* LaIrSiP (#129), Si$_{Ir}^{0}$ center, 32-atom cell: r2SCAN-L density of states N(E) averaged over approximately E$_{F}$ ± 0.4 eV 0.347 states/eV per atom
* SrMgZn2Ge2 (P-3m1), neutral Mg-on-Ge antisite, 24-atom cell: DFT-PBEsol density of states N(E) averaged over approximately E$_{F}$ ± 0.4 eV 0.271 states/eV per atom